DFT results

Calculations on AlN (P63mc) (wurtzite structure, in tension along [2-1-13], other stresses relaxed) with r2SCAN meta-GGA yield a volume strain εV in tension at ε = 1% of 0.5 %, a volume strain εV in tension at ε = 2.5% of 1.3 %, a volume strain εV in tension at ε = 5% of 2.7 %, a volume strain εV in tension at ε = 7.5% of 3.9 %, a volume strain εV in tension at ε = 10% of 5.1 % and a volume strain εV in tension at ε = 12.5% of 6.3 %.